We ran r²SCAN on trigonal TcBe<sub>8</sub>Al<sub>3</sub> (P3m1, No. 156) and found that its interband ε<sub>2</sub> at 3 eV is 16 and its interband ε<sub>2</sub> at 5 eV is 13.